First-principles data

Within GGA-PBEsol, tin niobate [No. 15] (-1.2% uniaxial strain parallel to [100]) (remark: doubtful) is found to have a me* of 1.56 m_e.